Simulation summary

Crystal  Space group  Case  Method  Remark  Result
NiPd3InSn  P3m1  -  DFT-LDA  -  density of states within about 0.2 eV of the Fermi level 0.480 states/eV per atom
CoNiPt₂  P6̄m2  -  r²SCAN+rVV10  -  net moment 0.88 μB/atom
thallium hexafluoroantimonate  R3̄m  relaxed from R3̄m  hybrid DFT (HSE06)  -  bulk modulus 15 GPa
NiZn₁₃  C2/m  -  HSEsol  -  volume 13.9 Å³/atom
V2MoAl  P42/mmc  -  hybrid DFT (HSE06)  doubtful: it includes the strain energy of another functional's geometry  energy of formation -0.21 eV/atom
W₄Te₃Se₅  Cm  -  PET-MAD-S 1.6+D3(BJ) (machine-learned potential)  -  volume 22.6 Å³/atom
AuInSn  P4mm  at 4 GPa  PBEsol+D3(BJ)+SOC  doubtful: the k-mesh, or the interpolation on it, may be too coarse  density of states within about 0.2 eV of the Fermi level 0.462 states/eV per atom
Ru₂Co₂Cu₂AlGa  P4mm  -  PET-OMat-S (machine-learned potential)  -  energy of formation -0.01 eV/atom
PtCo₃Ni  R3m  ε_[010] = -1.5%, uniaxial  hybrid DFT (HSE06)  doubtful: the cell isn't fully relaxed  volume 13.0 Å³/atom
Al₂InGa₅As₇Sb  Pm  ε_[001] = -1%, uniaxial  hybrid DFT (HSE06)  -  calculated band gap 0.49 eV
La₂Ir₄GaPb₃  P4̄m2  -  DFT (r2SCAN)  -  density of states within about 0.2 eV of the Fermi level 0.576 states/eV per atom
C₂H₄N₂S₂  P2₁/c  external pressure of 2 GPa  rVV10  -  calculated band gap 2.04 eV